Computed values

elemental phosphorus (space group Cmce) (black-phosphorus-type structure, axes a < c < b, in tension along [100], other stresses relaxed) was studied in r2SCAN+rVV10 (remark: this method missed its lab check; in r2SCAN+rVV10 an instability sets in before the peak), where its ideal tensile strength (first peak of the true stress) equals 20.0 GPa and its ratio of the ideal strength to the Young's modulus equals 0.111.
Ru/Cu(2 ML)/W(110) (single adatom, pseudomorphic film) was studied in r2SCAN+rVV10 (remark: a lower site may have been missed; the adatom is metastable, as it's lower once it enters or rearranges the surface; the adatom is partly embedded, or the surface buckles under it; functionals disagree on its spin; the added element's arrangement is assumed), where its distance to the nearest Cu atom (at its lowest site) equals 2.45 Å, its height above the clean surface's outermost atom (at its lowest site) equals 0.13 Å, its Bader charge (at its lowest site) equals -0.16 e and its magnitude of its Hirshfeld spin moment (at its lowest site) equals 1.28 μB.
Within B3LYP-D4/C-PCM, the Ge(OH)3-OGe(OH)3 cluster model of GeO2 at the fourth transition state of its aqueous Ge-O bond cleavage by H3PO4 (1 further explicit water, etchant at 1 mol/L, associative path; at this point: Ge-O breaks) is found to have a Ge-O distance (bond to the leaving group) of 2.548 Å and a magnitude of the imaginary frequency of 35 cm-1.
Within HSE06-D3(BJ)//r2SCAN+rVV10, the reaction CH3* + H* → CH4(g) (recombinative desorption) at two bonded surface atoms (Ga-CH3 and P-H) on GaP(110), otherwise clean (1.25 nm² cell) (remark: its k-points omit Γ, so the gap may be too wide) is found to have a calculated gap of the thin slab with its surface states (before the step) of 2.38 eV, a highest occupied level of the slab (before the step, relative to vacuum) of -5.88 eV, a lowest unoccupied level of the slab (before the step, relative to vacuum) of -3.49 eV, a calculated gap of the thin slab with its surface states (at the transition state) of 2.40 eV, a calculated gap of the thin slab with its surface states (after the step, with any gaseous product gone) of 2.34 eV and a highest occupied level of the slab (after the step, with any gaseous product gone, relative to vacuum) of -6.03 eV.
One impact of a neutral 25 eV Br atom on surface-fluorinated monoclinic HfO2(-111) (F areal density 18.3 nm⁻²) (incident along the normal, on a line that passes 1.14 Å from F 1.0 Å above the top and 1.30 Å from Hf 0.5 Å below the top, slab at 0 K, depths below the host's highest atom, negative above it) was studied in r2SCAN molecular dynamics (remark: one trajectory, not a mean), where its kinetic energy of the slab (at 52.5 fs) equals 7.05 eV, its kinetic energy of the slab (at 60.7 fs) equals 9.85 eV, its kinetic energy of the slab (at 120.3 fs) equals 8.33 eV, its kinetic energy of the slab (at 182.3 fs) equals 9.20 eV, its kinetic energy of the slab (at 215.3 fs) equals 9.22 eV and its kinetic energy of the slab (at 281.3 fs) equals 9.24 eV.
Within DFT-r2SCAN, Zr migration by the interstitial mechanism in hexagonal La2O3 (space group P-3m1) (path: the lowest for long-range travel within one plane, charge +2) (remark: a rival form or path lies close; not checked against measurements) is found to have a migration volume (positive if pressure raises the barrier) of 22.9 Å³.
the reaction Ni(tmeda)(C2H5)Cl* → Ni(tmeda)Cl* + C2H5* on Al-terminated NiAl(100) (tmeda: tetramethylethylenediamine) was studied in RPBE//rev-vdW-DF2 (remark: this method puts whole depositions too far uphill; a bond is so stretched that an adsorbate may be little more than its pieces; a pose with a barely broken bond is lower), where its reaction energy (each species adsorbed separately) equals -2.49 eV.
Within rev-vdW-DF2//r2SCAN+rVV10, the removal of one surface atom as NH3(g) on GaN(0001) with every outermost Ga singly capped (OH:H2O = 3:1), after adsorptive uptake of 1.9 HF nm⁻² (1.05 nm² cell) (remark: not checked against measurements; a rebuilt layer, which a real surface needn't reach; an upper bound; the polar slab has an unscreened field; the starting surface has a lower form) is found to have a removal energy (at the easiest site found, with any ligands taken from the surface) of 1.14 eV.
Within r2SCAN+rVV10//rev-vdW-DF2, Zn(C2H5)2(ads) on Mo(110) with an initial acetylacetonate coverage of 2.3 per nm² (1.75 nm² cell, acac: acetylacetonate) (remark: the same calculation in rev-vdW-DF2 missed its lab check on clean surfaces; it may split as it lands; the layer has a lower arrangement that the search missed) is found to have an adsorption energy (negative if bound) of -1.65 eV.
Within r2SCAN molecular dynamics, the recoil ejection of Zn from the surface of unterminated wurtzite-phase ZnO(10-10) (kick along the outward normal to the Zn atom, which has 3 Zn-O bonds to the surface and lies 0.34 Å below the highest atom, 1.34 nm² cell at 0 K, one trajectory after a recoil of 9.847 eV) is found to have a rise of the Zn (at 9.73 fs) of 0.52 Å, a rise of the Zn (at 20.5 fs) of 1.05 Å, a rise of the Zn (at 32.82 fs) of 1.59 Å, a rise of the Zn (at 45.03 fs) of 2.03 Å, a rise of the Zn (at 62.19 fs) of 2.55 Å and a rise of the Zn (at 83.18 fs) of 3.06 Å.
C substituting for Si at the coincidence interface of tetragonal MoSi2(110) with Ta-terminated WC-type TaN(0001) (one solute atom per 0.71 nm², matched at 4:9 surface cells, rotated by 0.1°, TaN strained by 2.8% and 2.5%) was studied in DFT-r2SCAN (remark: not checked against measurements; an idealized interface, with no sites tried inside the TaN; the host has moments that may be an artifact; the conductor would break within itself first), where its free-surface segregation energy from a substitutional site in bulk MoSi2 (negative if bound) (solute on the TaN fracture surface) equals -3.59 eV.
Within harmonic transition-state theory on optB88-vdW//rev-vdW-DF2, the reaction Sc(Me-amd)Cp2* → ScCp2* + Me-amd* on Al/Sc-terminated Al3Sc(111) precovered with 2.5 CH3CH(CH2)CH3 per nm² (2.03 nm² cell, Me-amd: N,N'-dimethylacetamidinate) (remark: the same calculation in rev-vdW-DF2 missed its lab check on clean surfaces' barriers; the barrier may be far too high, as the path may not begin at the reactant's lowest pose; may be too fast, as any rise to the separated fragments isn't counted) is found to have a log10 of the forward rate constant in s⁻¹ (200 °C) of -15.2, a log10 of the forward rate constant in s⁻¹ (300 °C) of -10.8, a log10 of the forward rate constant in s⁻¹ (400 °C) of -7.7 and a log10 of the reaction probability per collision from the gas (300 °C, if the layer doesn't block it) of -16.3.
the conversion of surface-bound CO to surface C and surface O on rhodium (211) already carrying 9.4 CO per square nanometre (1.07 nm² cell) was studied in harmonic transition-state theory on r2SCAN+rVV10//rev-vdW-DF2 (remark: the same calculation in rev-vdW-DF2 missed its lab check on clean surfaces' barriers; the barrier may be too high, as the path starts above the reactants' lowest state; the slab's lower magnetic state isn't used), where its log10 of the forward rate constant in s⁻¹ (200 °C) equals -14.1, its log10 of the forward rate constant in s⁻¹ (300 °C) equals -9.4, its log10 of the forward rate constant in s⁻¹ (400 °C) equals -6.2, its log10 of the backward rate constant in s⁻¹ (300 °C, per site at unit coverages) equals -0.7 and its log10 of the reaction probability per collision from the gas (300 °C, if the layer doesn't block it) equals -10.5.
elemental tantalum (space group Im-3m) (in tension along [110], other stresses relaxed) was studied in DFT-PBEsol (remark: past the first instability in r2SCAN), where its true tensile stress (at 7.5% tensile strain) equals 11.6 GPa.
Pt on Mo's site in MoC (space group P-6m2) (rich limits set by the pure elements or spontaneous vacancies, ignoring other compounds) was studied in RPBE on r2SCAN geometries (remark: not checked against measurements), where its solution energy (Mo-rich, Pt from bulk Pt) equals 2.75 eV and its solution energy (C-rich, Pt from bulk Pt) equals 2.38 eV.
the reaction Ni(cyclo[CCHCHCHCH])(Cp)* → Ni(Cp)* + cyclo[CCHCHCHCH]* on Ni-terminated δ-Ni2Si(100) (axes b < a < c) was studied in harmonic transition-state theory on rev-vdW-DF2 (remark: this method missed its lab check on barriers; an adsorbate's ring lies on the surface, and has nearly left its metal), where its log10 of the forward rate constant in s⁻¹ (200 °C) equals 7.0, its log10 of the forward rate constant in s⁻¹ (300 °C) equals 8.1 and its log10 of the forward rate constant in s⁻¹ (400 °C) equals 8.8.
A freestanding nanowire (growth direction [111], diameter 1.26 nm) of Sc-Al compound ScAl (space group Pm-3m) (38 atoms per repeat, as Al19Sc19) was studied in PBEsol on rescaled r2SCAN geometries (remark: this method missed its lab check on elements' work functions; partly reconstructed from the ideal cut), where its work function equals 3.54 eV.
An As–Be defect pair (As(Ga)–Be(Ga)) in gallium monoarsenide (in its lowest form at each charge) was studied in DFT-r2SCAN, where its relaxation volume (charge +1, Fermi level at the valence band top) equals -7.4 Å³, its relaxation volume (charge +1, Fermi level at the conduction band bottom) equals 10.3 Å³, its slope of the formation energy with tensile biaxial strain in the (001) plane (charge +1, Fermi level at the valence band top, minimum over orientations) equals 36 meV/%, its slope of the formation energy with tensile biaxial strain in the (001) plane (charge +1, Fermi level at the valence band top, maximum over orientations) equals 42 meV/%, its slope of the formation energy with tensile strain under uniaxial stress along [110] (charge +1, Fermi level at the valence band top, minimum over orientations) equals 17 meV/% and its slope of the formation energy with tensile strain under uniaxial stress along [110] (charge +1, Fermi level at the valence band top, maximum over orientations) equals 21 meV/%.
Al diffusing along the (11-23)[1-100] STGB of hcp Ru was studied in DFT-PBEsol (remark: the same calculation in r2SCAN missed its lab check), where its activation energy including any defect formation (along [1-100]) equals 2.30 eV, its activation energy including any defect formation (along [11-2-2]) equals 2.90 eV, its activation energy in the easiest direction minus the bulk's equals -2.74 eV and its activation energy in the easiest direction minus the bulk's, plus the segregation energy equals -3.58 eV.
The reaction LaI2* + Cl* + HI(g) → LaI3* + HCl(g) at a top La atom (originally bonded to 8 Cl) on LaCl3(10-10) surface (1.96 nm² cell) was studied in RPBE//r2SCAN+rVV10 (remark: not checked against measurements; a state may be metastable), where its reaction energy of the ligand's uptake equals 0.31 eV.
Within LAK ΔSCF on r2SCAN geometries, an O atom (neighbours Ga at 1.86 Å (which has 4 O), Ga at 1.90 Å (3 O), Ga at 1.92 Å (4 O); 2.38 Å from the defect) at an O vacancy holding one H (charge +1; as H on metal; the missing O was bonded to 2 Ga and 2 Zn; nearest metals Ga at 1.7 Å, Ga at 2.2 Å, Zn at 2.5 Å, Zn at 2.5 Å and Zn at 2.9 Å) in gallium zinc oxide (amorphous, 2 Ga per 1 Zn) (remark: not checked against measurements; a learned potential made the glass; without the cell's charged background, about 0.2 eV higher per unit of positive charge) is found to have a core-level O 1s binding-energy shift (relative to its element's mean in the defect-free film) of 0.38 eV.
Within DFT-r2SCAN, an O atom (bonded to 3 Ga; 2.48 Å from the defect) at interstitial H (charge -1; as H on metal; nearest metals Ga at 1.6 Å, Ga at 2.0 Å, Ga at 2.9 Å, Ga at 3.0 Å and In at 3.1 Å) in indium gallium oxide (amorphous, 1 In per 2 Ga) (remark: such values missed their lab check; a learned potential made the glass; usually not the lowest form at this charge) is found to have a quadrupole coupling C_Q of ¹⁷O of 6.11 MHz and a field-gradient asymmetry η of 0.16.
Within r2SCAN+rVV10, the band of the bend of CH bonded to two C and Zr (mixed with the C-C stretch of CH bonded to two C and Zr; the 4th highest in wavenumber of 6 such; 2 modes per cell) at the reacting site after the step O-SiMe3* + ZrCp(NMe2)3 → O-Zr(C5H5)(NMe2)2* + SiMe3(NMe2) (earlier: SiMe3(NMe2) binds at O-H and loses NMe2 as HNMe2) on hydroxylated (101) face of α-cristobalite SiO2 with 4.9 OH nm⁻² present as single silanols (1.6 nm² cell) (remark: the product may have lower forms) is found to have a share of the named motion in the band of 55 %.
Within DFT (LDA), t-ZrO2 (P42/nmc) doped with N and H at 1.56% and 1.56% of the anion positions, respectively (stress-free, Zr32O62NH cell) (remark: not checked against measurements) is found to have a mean optical permittivity of 5.69.